When a nanosheet of Fe8S4TeSe3 is calculated with rSCAN (remark: doubtful: it includes the strain energy of another functional's geometry), the energy of mixing from Fe2SSe and Fe2STe as such sheets is -0.50 meV/atom.